Crystal & Symmetry & Case & Theory & Result \\
\hline
ordered SnS$_{1.75}$Se$_{0.25}$ & P3m1 & +4.5% strain along [0001], no Poisson relaxation & PBE+D3(BJ) & mean nearest-neighbour distance 2.600 angstrom; shortest center-to-vertex distance in the Se coordination polyhedron 2.689 angstrom; longest Se bond length in the first coordination shell 2.689 angstrom \\
MoWP2Br2 & P-6m2, #187 & on the lattice of WMoP2Cl2 & PBE+D3(BJ) & mean nearest-neighbour distance 2.540 angstrom; average distance from the Br site to its 3 nearest neighbors 2.633 angstrom \\
HfS$_5$SeSn$_2$ & - & 2D sheet, +1.5% equibiaxial in-plane strain & r2SCAN & mean nearest-neighbour distance 2.580 angstrom; vertical distance between the top and bottom atoms 3.063 angstrom; shortest center-to-vertex distance in the Se coordination polyhedron 2.672 angstrom; longest Se bond length in the first coordination shell 2.771 angstrom \\
Hf$_2$Pd & Fm$\bar{3}$m & using the PdAl$_2$ cell parameters & PBE & mean nearest-neighbour distance 2.574 angstrom; average distance from the Hf site to its 4 nearest neighbors 2.574 angstrom \\